Calculated properties

Formula & Space group & Case & Method & Remark & Result \\
\hline
the reaction Ru(C6H6)(tmm)* → Ru(cyclo[CCHCHCHCHCH])(tmm)* + H* on Ru(0001) precovered with 10.1 O per nm² & - & 1.59 nm² cell, tmm: trimethylenemethane & RPBE//rev-vdW-DF2 & - & coverage-induced shift of the transition-state energy from its clean-surface value, both relative to the gas phase 0.73 eV \\
GaAs (gallium arsenide) & - & N–O complex (N_As–O_As), q = +1, point group Cs & HSE06 at r²SCAN's lattice & - & smallest bond length r(N–Ga) at the defect centre (64-site cell, one-point Brillouin-zone sampling) 1.965 Å; O–Ga separation averaged over 3 neighbours of the defect's oxygen atom (64-site supercell, single-k-point sampling) 2.011 Å \\
HfZrO4 & Pc & W on Hf's site, polar orthorhombic phase, Hf and Zr in alternate (001) planes, charge 0, spin 1, about C1 symmetry, nucleus: O with 1 W at 2.04 Å, 1 Hf at 2.13 Å and 1 Zr at 2.16 Å, 2.04 Å from the atom with the most spin & DD-PBE0 on HSE06 geometries & - & Fermi contact hyperfine coupling a_iso of ¹⁷O 2.08 MHz; ¹⁷O dipolar hyperfine coupling T (A∥ = a_iso + 2T) 2.34 MHz; ¹⁷O quadrupole coupling constant 2.82 MHz; ∫(ρ↑ − ρ↓) dV over the atom's Voronoi cell 0.076 electrons \\
beta-Ga2O3 & - & Li–Li complex (Li_Ga–Li_i), charge 0, spin 1/2, on the Ga site with 4 O at a mean 1.84 Å, about C1 symmetry, nucleus: O with 2 Ga at 1.88 to 2.00 Å and 1 Li at 1.90 Å, with the most spin & hybrid DFT (HSE06) & a lower, rearranged state exists & p contribution to the site's PAW-sphere spin magnetisation 0.655 electrons \\
intermetallic NbAl3 & I4/mmm, tetragonal & bound S–vacancy pair, with the vacancy on the Nb site, & DFT (r2SCAN) & not checked against measurements & log₁₀(N_vac/N_host) for a trapped S fraction of 0.5 at T = 100 °C -57.6; log₁₀(N_vac/N_host) for a trapped S fraction of 0.5 at T = 400 °C -32.3; log₁₀(N_vac/N_host) for a trapped S fraction of 0.5 at T = 800 °C -20.6 \\
the reaction Ir(CH2CHCHCH2)(Cp)* → Ir(CH2CHCHCH2)* + (Cp)* on Ir(211) precovered with 7.7 NH per nm² & - & 1.82 nm² cell & harmonic transition-state theory on rev-vdW-DF2 & this method missed its lab check on clean surfaces' barriers; may be too fast, as any rise to the separated fragments isn't counted & decadic logarithm of the forward rate coefficient in s⁻¹ at 200 °C 0.5; decadic logarithm of the forward rate coefficient in s⁻¹ at 300 °C 2.5; decadic logarithm of the forward rate coefficient in s⁻¹ at 400 °C 3.9 \\
2H-MoTe2 (P63/mmc) with N on 1.56% of the Te sites (4.1×10²⁰ cm⁻³) & - & bulk layered crystal, periodic array of neutral dopants, at the undoped r2SCAN+rVV10 lattice, no spin-orbit coupling & TASK on r²SCAN+rVV10 geometries & not checked against measurements; its carriers are neither clearly free nor bound; the valence band edge is ill-defined & calculated VBM-referenced mean energy of the in-gap impurity band (IB) for majority spin 0.12 eV; calculated onset of the in-gap majority-spin impurity band (VBM set to zero) 0.08 eV; calculated top of the spin-up (majority) in-gap impurity band, referenced to the valence band top 0.15 eV; in-gap impurity band filling (majority spin) 97 %; degree of localisation on N of the majority-spin impurity band in the gap 7 %; degree of localisation of the majority-spin in-gap impurity band on the atoms neighbouring N 15 % \\
non-crystalline Al2O3 layer over a non-crystalline InGaZnO4 underlayer & - & Sn on Ga's site with added F (charge 0; 2.8 Å into the amorphous InGaZnO4 from the interface; nearest its centre are O at 1.5 Å, Ga at 1.7 Å and O at 1.8 Å) in a stack & PBEsol on HSE06 geometries & atoms' shifts narrowly missed their lab check; one small model of the interface; includes a wider rearrangement of the stack & initial-state shift in the 1s binding energy of one oxygen atom caused by the defect centered 4.0 Å away -0.04 eV; initial-state shift in the 1s binding energy of one oxygen atom caused by the defect centered 4.2 Å away -0.09 eV; initial-state shift in the 2p binding energy of one gallium atom caused by the defect centered 4.2 Å away 0.42 eV; initial-state shift in the 2p binding energy of one gallium atom caused by the defect centered 4.3 Å away -0.11 eV; initial-state shift in the 2p binding energy of one gallium atom caused by the defect centered 4.4 Å away -0.10 eV \\
unsupported (101) thin film of I41/amd anatase TiO2 with a thickness of 6 metal-atom layers & - & (2×1) surface supercell, unpassivated, 1 Mg_Ti + 1 V_O per 39 Å², dopants in the top cation layer & r²SCAN+rVV10 & not checked against measurements & mean effective co-ordination number of magnesium 4.0; mean distance from Mg to its bonded neighbours 1.967 Å; average Bader effective charge of Mg 1.68 e; shortest Mg–V_O distance 2.00 Å; mean change of the bond vectors well away from the dopants 0.01 Å \\
Y,Ta co-doped antipolar orthorhombic Pbca HfO2 with 6.25% Y and 6.25% Ta on the cation sites & - & εxx = εyy = +2% referred to the polar phase's (001) plane, this phase's own lowest-energy orientation, one SQS realization, Hf28Y2Ta2O64 & DFT (r2SCAN) & not checked against measurements & shortest pseudocubic lattice parameter 4.942 Å; second-longest pseudocubic lattice parameter 5.143 Å; longest cell edge in the pseudocubic setting 5.360 Å \\
bare Al(111) & - & S atom (in F3S, which has no bond to the surface; bonded to 3 F) of reacted SF6 (split into F3S (with no bond to the surface) and 3 × F (on Al)), coverage 0.91 per nm² & r²SCAN ΔSCF on r²SCAN+rVV10 geometries & its lab check passed, but had no case like this; other products may be lower; a charge-transfer final state, so the main line may lie higher & S 2p3/2 binding energy (referenced to the Fermi level, calibrated to one measured line) 166.50 eV \\
amorphous In-Ga-Zn-O (In:Ga:Zn = 5:1:3) & - & O atom (bonded to 3 In and 1 Zn at 1.94 to 2.36 Å), quenched structure 5, no defects & DFT (r2SCAN) & such values missed their lab check; a learned potential made the glass & ¹⁷O C_Q 2.26 MHz; asymmetry parameter η of the electric field gradient tensor 0.14 \\
polar orthorhombic (Pca21) HfO2 with Sc on 6.25% of the cation sites and compensating vacancies on 1.56% of the O sites & - & (111) film at -1% biaxial strain, one quasi-random Hf30Sc2O63 cell, lowest unconstrained path found for polarization reversal in 32 formula units & HSE06 on r²SCAN+rVV10 geometries & - & calculated band gap Eg (at the transition state) 5.37 eV \\
melt-quenched amorphous InGaZnO4 (quench rate 3 K/ps) & - & O atom (bonded to 2 Ga and 2 Zn at 1.84 to 2.14 Å), quenched structure 6, no defects & HSE06 on r²SCAN geometries & such values missed their lab check; a learned potential made the glass; the sign means little, as η is near 1 & ¹⁷O C_Q -1.97 MHz \\
clean Cu(110) single-crystal surface & - & ordered monolayer of the carboxylic acid C7H6O2 (R-COOH → RCOO* + ½ H2, R = phenyl), molecular coverage 3.72 nm⁻², 1 per periodic cell & r²SCAN+rVV10 on rev-vdW-DF2 geometries & not checked against measurements & φ (uncoated substrate) 4.55 eV \\
clean Si(100)-p(2×2) with buckled dimers & - & band of the rock of CH3 bonded to Si (mixed with the antisymmetric Si-C stretch of CH3 bonded to Si; the 3rd highest in wavenumber of 3 such; 2 modes per cell) at the reacting site after the step SiMe3Cl → SiMe3* + Cl*, simulation cell of 1.2 nm² & rev-vdW-DF2 & not checked against measurements; the product may have lower forms & IR intensity per cell from the dynamic dipole normal to the surface 0.0 km/mol \\